amorphous zirconium hafnium oxynitride (Zr₀.₅₈Hf₀.₄₂O₁.₄₅₅N₀.₃₆₄); r2SCAN+rVV10 (remark: a learned potential made the glass); density d: 7.26 g cm⁻³
Fe₀.₇₇P₀.₁₈Cr₀.₀₅ glass; r2SCAN meta-GGA (remark: a learned potential made the glass); density d: 7.09 g cm⁻³
amorphous Al65B24Ge11 oxide; r2SCAN+rVV10 (remark: a learned potential made the glass); volumetric mass density: 3.110 g cm⁻³; modulus of elasticity: 121.958 GPa; ⟨CN_cation⟩: 4.261; avg. bond length: 1.736 Å; formation energy per atom: -2.857 eV per atom
amorphous W48Zr38Al14; r2SCAN meta-GGA (remark: a learned potential made the glass); volumetric mass density: 11.189 g cm⁻³; average coordination number: 12.423; avg. bond length: 2.991 Å; formation energy per atom: 0.143 eV per atom